With r2SCAN+rVV10, we obtain for HgWI6 (P42/mcm) a volume of 44.6 Å³/atom.
With r2SCAN+U, we obtain for MnFe4W3O16 (C2) a net magnetic moment of 0.00 μB/atom.
With DFT-r2SCAN, we obtain for Li6MgF8 (Fm-3m) a net magnetic moment of 0.00 μB/atom.
Calculations on YAl(BO3)2 (Ibam) with r2SCAN+rVV10 yield a formation energy of -3.15 eV/atom.
Calculations on CaSc2Si2 (Pnma) (non-spin-polarized) with DFT-r2SCAN yield a calculated band gap of 0.00 eV.
Calculations on Re2Si (Cmcm) with DFT-r2SCAN yield a net magnetic moment of 0.00 μB/atom.
Calculations on YReN3 (Pnma) with DFT-r2SCAN yield a shear modulus of 134 GPa and a Young's modulus of 346 GPa.
Calculations on AuRuO3 (C2/m) with DFT-r2SCAN yield a density of 7.89 g/cm³, a cohesive energy of 4.33 eV/atom and a states at Fermi level of 0.313 per eV per atom.
Calculations on La4BiSbO10 (Pnma) (non-spin-polarized) with r2SCAN+rVV10 yield a formation energy of -3.00 eV/atom.
Calculations on CoFeSe3 (C2/m) with r2SCAN+rVV10 yield a largest atomic moment of 3.16 μB, a magnetisation of 0.00 T, a size of the spin polarisation at Fermi level of 0.00 % and a lead of parallel spins over the best other order of -63 meV per magnetic atom.
Calculations on RuSF2 (P21) with r2SCAN+rVV10 yield a formation energy of -1.38 eV/atom.
With DFT-r2SCAN, we obtain for Li2Cu2O3 (Pnnm) a calculated least direct gap of 0.84 eV.
Calculations on CdGa6GeAs8 (P-42m) with DFT-r2SCAN yield a shear modulus of 42 GPa and a Young's modulus of 106 GPa.
Calculations on NiAu2ZrO4 (C2/c) with r2SCAN+U yield a calculated band gap of 1.73 eV.
With DFT-r2SCAN, we obtain for ZrNb3Fe8 (I-42d) a shear modulus of 90 GPa and a Young's modulus of 229 GPa.
With r2SCAN+rVV10, we obtain for Cu3Si2Bi3 (P63/mmc) a density of 8.95 g/cm³, an energy above competing phases of 214 meV/atom, a cohesive energy of 3.54 eV/atom and a states at Fermi level of 0.47 per eV per atom.
With DFT-r2SCAN, we obtain for Zn2InN (P3m1) a formation energy of 0.20 eV/atom.
With r2SCAN+U, we obtain for W3O8 (P-1) a density of 6.60 g/cm³ and an energy above competing phases of 77 meV/atom.
Calculations on the (21-34) surface of LiGeTe2 (R-3m) with r2SCAN+rVV10 yield a surface energy of 0.39 J/m2.
Calculations on Ti4Cr2Ge5 (Ibam) with DFT-r2SCAN yield a volume of 15.1 Å³/atom.
Calculations on BaCuO2 (barium cuprate) (P6/mmm) (double counting: following, kelvin: 600) with r2SCAN+DMFT at 600 K yield a magnetic ions' share of the states at the poorer edge of the gap by DMFT, taken as 0 if there is no gap or a wide band sets it of 0.00 %.
With r2SCANh, we obtain for Cs9In5Si7O26 (R3) a net magnetic moment of 0.00 μB/atom.
With DFT-r2SCAN, we obtain for ordered Sc0.25Ga0.75N (Pmn21) (non-spin-polarized) a formation energy of -0.96 eV/atom.
Calculations on Ba2NiPdO5 (Pmma) with r2SCAN+U yield a formation energy of -1.83 eV/atom.
With DFT-r2SCAN, we obtain for a Mo3Mn(112) slab (P4/mmm) a surface energy of 2.90 J/m2.
Calculations on B6O3N4 (Fdd2) with DFT-HSE06 yield a calculated band gap of 5.75 eV.
Calculations on LiFeP2O7 (lithium iron(III) pyrophosphate) (P-1) with r2SCAN+U yield a bulk modulus of 131 GPa.
With r2SCAN+U, we obtain for Sr4Ni3O9 (P321) (remark: the magnetic order is undecided) a largest atomic moment of 1.69 μB, a magnetisation of 0.04 T and a lead of parallel spins over the best other order of 0.0 meV per magnetic atom.
Calculations on ZnIn2SiN4 (Pmn21) with DFT-r2SCAN yield a volume of 12.7 Å³/atom.
Calculations on CsRb2AuPb2Sn2 (Pmmn) with r2SCAN+rVV10 yield a net magnetic moment of 0.00 μB/atom.
Calculations on Sr4Ti3VN8 (P4mm) (double counting: fixed, bands: pbesol, kelvin: 600) with PBEsol+DMFT at 600 K with a fixed double counting, paramagnetic yield a paramagnet's gap by DMFT of 0.0 eV, a mass enhancement by DMFT of 3.00, an electronic heat capacity coefficient γ by DMFT, per formula unit of 23.7 mJ/(mol K²), a paramagnet's largest lasting local moment along one axis by DMFT of 0.71 μB and a largest instantaneous local moment along one axis by DMFT of 1.69 μB.
With r2SCAN+rVV10, we obtain for CeScCdH7 (Cm) a formation energy of -0.37 eV/atom.